Simulation summary

Crystal	Symmetry	System	Method	Electronic DOS in a window of about ±0.4 eV centered on the Fermi energy [states/eV per atom]
Ge$_4$Si$_3$C	P3m1, trigonal	neutral Ge on the Si site (site 3 of 3), simulation box of 32 atoms	PBE	0.103